With PBEsol ΔSCF on r2SCAN+rVV10 geometries, we obtain for a C atom (in a molecule with no bond to the surface; bonded to 2 H, N and C) of intact adsorbed BuNH2 on amorphous SiO2 with 4.1 OH per nm² (coverage 0.69 per nm²) (remark: not checked against measurements; one small patch, and a learned potential made the glass; the surface is metastable, as it has a lower form) a core-level C 1s binding-energy shift (relative to C bonded to 2 H, N and C in gaseous BuNH2) of 0.04 eV.